Calculated properties

We ran ωB97M-V//ωB97X-D3(BJ) on gaseous W(PF3)4 (name: tetrakis(trifluorophosphine)tungsten) and found that its P(3p) character of the attached electron's orbital at the anion's equilibrium geometry is 30 %, its W(5d) character of the attached electron's orbital at the anion's equilibrium geometry is 24 %, its W(6s) character of the attached electron's orbital at the anion's equilibrium geometry is 20 %, its F(2p) character of the attached electron's orbital at the anion's equilibrium geometry is 6 %, its P(3s) character of the attached electron's orbital at the anion's equilibrium geometry is 6 % and its excess-electron orbital weight outside the occupied free-atom shells (relaxed anion) is 13 %.